- bare monoclinic HfO2(001), surface Hf atom (bonded to 5 O and H, and to C of the adsorbate; 0.8 Å below the adsorbate-free surface's top heavy atom) beside intact adsorbed GaMe3, coverage 0.95 per nm²: r²SCAN ΔSCF on r²SCAN+rVV10 geometries (remark: its lab check passed, but had no case like this; the surface is metastable, as it has a lower form; its calibration, in a metal, may not carry over; less sure for a transition metal in a compound) Hf 4f7/2 BE (vs. E_vac of the adsorbate-free surface, one-point calibration to experiment) 22.15 eV